DFT results

Formula & Space group & System & Theory & Remark & Result \\
\hline
Ga$_2$IrHf$_6$ & P$\bar{6}$2m & - & RPBE & −3.04 eV on another face & DFT-RPBE adsorption energy E$_{ads}$ of O -3.49 eV \\
Sc3NiPd2 & P4/mmm & neutral Sc vacancy, Sc-rich & r²SCAN & - & energy of formation 2.21 eV \\
IrOs$_3$ & Pmmn & (010)-oriented surface & r²SCAN & - & specific surface energy 3.06 J/m² \\
K$_2$CsSiF$_7$ & P4/mbm & - & r²SCAN+rVV10 & - & magnetic moment 0.00 μB per atom \\